At the transition-state theory on r2SCAN+rVV10 level, the reaction O-H* + LaCp3 → O-La(C5H5)2* + CpH (LaCp3 = tris(cyclopentadienyl)lanthanum) at a full inhibitor layer of butanethiol (bound by BuSH + OH* → C4H9S* + H2O; 3.3 per nm²), less one molecule per cell, on amorphous HfO2 with 6.7×10¹⁴ OH/cm² (1.19 nm² periodic slab, gas held at 10 Pa) (remark: not checked against measurements; one patch of a glass that a learned potential made; with estimated vibrations) shows a log₁₀ of the net reaction rate per surface site (s⁻¹) at 150 °C, side reactions ignored of 2.5, a log₁₀ of the net reaction rate per surface site (s⁻¹) at 250 °C, side reactions ignored of 3.8 and a log₁₀ of the net reaction rate per surface site (s⁻¹) at 350 °C, side reactions ignored of 3.3.